First-principles data

α-cristobalite SiO2(101) with 4.9 single silanols per nm², C atom (in a molecule with no bond to the surface; bonded to 3 H and Si; one of 2 alike) of intact adsorbed SiMe2(OMe)2, coverage 0.61 per nm²
functional: r²SCAN ΔSCF on r²SCAN+rVV10 geometries
remark: not checked against measurements
core-level C 1s binding-energy shift (relative to C bonded to 3 H and Si in gaseous SiMe2(OMe)2): 0.15 eV
initial-state part of the C 1s shift (relative to C bonded to 3 H and Si in gaseous SiMe2(OMe)2): 0.74 eV
final-state (screening) part of the C 1s shift (relative to C bonded to 3 H and Si in gaseous SiMe2(OMe)2): -0.59 eV